{"formula": "Mn-Fe-Zn compound MnFe2Zn", "sg": "#123", "xc": "r2SCAN", "EFG tensor eigenvalue Vzz for Zn [×10²¹ V/m²]": -4.38, "ηQ(Zn)": 0.00, "absolute value of eQV_zz/h at the zinc nucleus [MHz]": 12.9, "highest ν_NQR(Zn) [MHz]": 3.88}
{"formula": "BaMnRhAs2", "sg": "I-4m2", "xc": "r2SCAN", "EFG tensor eigenvalue Vzz for Ba [×10²¹ V/m²]": -5.57, "ηQ(Ba)": 0.22, "absolute value of eQV_zz/h at the barium nucleus [MHz]": 31.8, "highest ν_NQR(Ba) [MHz]": 16.0, "EFG tensor eigenvalue Vzz for Mn [×10²¹ V/m²]": 1.82, "ηQ(Mn)": 0.25}
{"formula": "Sc3BiSb2 (scandium bismuth antimonide)", "sg": "#71", "xc": "r2SCAN+rVV10", "EFG tensor eigenvalue Vzz for Bi [×10²¹ V/m²]": -3.21, "ηQ(Bi)": 0.20, "absolute value of eQV_zz/h at the bismuth nucleus [MHz]": 32.8, "highest ν_NQR(Bi) [MHz]": 5.45, "EFG tensor eigenvalue Vzz for Sb [×10²¹ V/m²]": 0.74, "ηQ(Sb)": 0.06}
{"formula": "AgCuSnSe4", "sg": "Imma", "xc": "r2SCAN", "EFG tensor eigenvalue Vzz for Ag [×10²¹ V/m²]": -4.05, "ηQ(Ag)": 0.67, "EFG tensor eigenvalue Vzz for Cu [×10²¹ V/m²]": 2.79, "ηQ(Cu)": 0.10, "absolute value of eQV_zz/h at the copper nucleus [MHz]": 14.8, "highest ν_NQR(Cu) [MHz]": 7.43}